Calculated properties

* Ge(100) (2×1) reconstructed surface with every dimer atom capped by one H, reaction Ge-H* + SiH3Cl → Ge-SiH2Cl* + H2, 1.28 nm² cell: r2SCAN+rVV10 H-H separation at the saddle point (bond formed in the reaction) 1.06 Å, Si–Ge separation at the saddle point for the bond that forms 2.58 Å, Ge–H separation at the saddle point for the bond that breaks 1.91 Å, Si–H separation at the saddle point for the bond that breaks 1.63 Å, lower limit of the transition-state imaginary frequency 963 cm⁻¹
* Na–Cd pair (neutral atoms, isolated), lowest electronic state found, classical scattering by the repulsive part of the potential, by centre-of-mass energy: scalar-relativistic CCSD(T) (remark: not checked against measurements) MTCS at 100 eV 3.60 Å², MTCS at 300 eV 2.12 Å², MTCS at 1000 eV 1.03 Å², MTCS at 3000 eV 0.490 Å²
* SO2 adsorbed on bare Ru(0001), coverage 0.99 per nm², intact: r2SCAN+rVV10 (remark: this method missed its lab check) adsorbate binding energy Eb (more negative = stronger binding) -2.51 eV
* amorphous Ga-Zn oxide (Ga:Zn = 5:1), H atom (neighbours Ga at 1.57 Å (which has 3 O), Ga at 2.08 Å (4 O); nearest O at 2.53 and 2.67 Å) at an O vacancy holding one H (charge 0; as H on metal; the missing O was bonded to 3 Ga; nearest metals Ga at 1.7 Å, Ga at 2.2 Å, Ga at 2.4 Å, Ga at 3.1 Å and Zn at 3.5 Å): r2SCAN meta-GGA (remark: a learned potential made the glass; this form is never the stable one in HSE06) site-projected s spin magnetisation (PAW sphere) 0.032 electrons
* gas-phase reaction InMe2(OiPr) + H2O → InMe2(OH) + iPrOH: CCSD(T)//PBE0-D3(BJ) (remark: not checked against measurements) heat of reaction at 298 K (ΔH, negative if exothermic) 5.6 kJ mol⁻¹
* SiSiSi(ads) on Rh(211): r2SCAN+rVV10//rev-vdW-DF2 (remark: the same calculation in rev-vdW-DF2 missed its lab check; an adsorbate's atoms are at most weakly bonded to each other; the slab's lower magnetic state isn't used) formation energy w.r.t. SiH₄(g) + H₂(g) -7.27 eV
* prereaction complex for the ligand exchange IrF₆(g) + AlCl₃(g) → IrClF₅(g) + AlCl₂F(g), quartet: PBE0-D3(BJ)//ωB97X-D3(BJ) (remark: not checked against measurements; strong spin-orbit coupling is left out) ΔH(298 K) relative to separated reactants -99.3 kJ mol⁻¹
* rutile-type TiO₂ with 1 substitutional Ga on the Ti sublattice and 1 interstitial H per 16-formula-unit cell, lowest arrangement found, stress-free, space group P1: r2SCAN+rVV10 (remark: not checked against measurements; the rutile cell can't hold a distortion that may lower it) calculated bandgap energy 2.3 eV